Task: estimate the r2SCAN result for TaNiIr2 [P4/mmm, No. 123].
Answer: DOS at the Fermi level (SOC included) 0.36 per eV per atom and spin-orbit-corrected cohesive energy E_coh 6.80 eV/atom

Task: estimate the r2SCAN result for MnPtCuZn [F-43m, No. 216].
Answer: DOS at the Fermi level (SOC included) 0.33 per eV per atom and spin-orbit-corrected cohesive energy E_coh 3.82 eV/atom

Task: estimate the r2SCAN result for Rh4AuIn3 [P4/mmm, No. 123].
Answer: DOS at the Fermi level (SOC included) 0.45 per eV per atom

Q: What does r2SCAN give for Cu6AlSn [P-6m2]?
A: The DOS at the Fermi level (SOC included) is 0.29 per eV per atom.

Q: What does r2SCAN give for Ti2W5 [R-3m, No. 166]?
A: The DOS at the Fermi level (SOC included) is 0.80 per eV per atom and the spin-orbit-corrected cohesive energy E_coh is 6.80 eV/atom.

Q: What does r2SCAN give for Co4NiRhIr2 [P4/mmm, No. 123]?
A: The DOS at the Fermi level (SOC included) is 0.78 per eV per atom and the spin-orbit-corrected cohesive energy E_coh is 5.10 eV/atom.

Task: estimate the r²SCAN+rVV10 result for ordered MoTe0.5Se0.5S [P3m1, No. 156].
Answer: DOS at the Fermi level (SOC included) 0.07 per eV per atom

Task: estimate the r2SCAN result for Hf2PN [P6_3/mmc, No. 194].
Answer: DOS at the Fermi level (SOC included) 0.12 per eV per atom and spin-orbit-corrected cohesive energy E_coh 6.62 eV/atom

Q: What does r2SCAN give for Pd5In2Sb [I4/mmm, No. 139]?
A: The DOS at the Fermi level (SOC included) is 0.42 per eV per atom.

Q: What does r2SCAN give for CrPa8S17 [C2/m]?
A: The DOS at the Fermi level (SOC included) is 0.70 per eV per atom.

Q: What does r2SCAN give for LaZn2Sn2 [Cmcm, No. 63]?
A: The DOS at the Fermi level (SOC included) is 0.31 per eV per atom.

Q: What does r2SCAN give for Zr2Ta3Ru [P63/mmc]?
A: The DOS at the Fermi level (SOC included) is 0.51 per eV per atom and the spin-orbit-corrected cohesive energy E_coh is 6.91 eV/atom.

Task: estimate the r²SCAN+rVV10 result for Sr5Bi3 [P6_3/mcm, No. 193].
Answer: DOS at the Fermi level (SOC included) 0.04 per eV per atom

Task: estimate the r2SCAN result for ScAuIn [P-62c, No. 190].
Answer: DOS at the Fermi level (SOC included) 0.24 per eV per atom

Q: What does r2SCAN give for Y3Mg3RhAu2 [P-62m, No. 189]?
A: The DOS at the Fermi level (SOC included) is 0.86 per eV per atom.

Q: What does r2SCAN give for Hf2Zr3Co2 [C2/m]?
A: The DOS at the Fermi level (SOC included) is 0.96 per eV per atom and the spin-orbit-corrected cohesive energy E_coh is 5.59 eV/atom.